DFT results

| formula | symmetry | system | theory | result |
|---|---|---|---|---|
| orthorhombic In3GaAlSb5 | Imm2 | - | MACE-MPA-0+D3(BJ) (machine-learned potential) | lowest optical phonon at the zone centre (negative if imaginary) 37.26 cm⁻¹ |
| RhPt8Al2 | C2/m | (001) surface, 5.9 Å film | PBEsol | surface energy 1.99 J/m2 |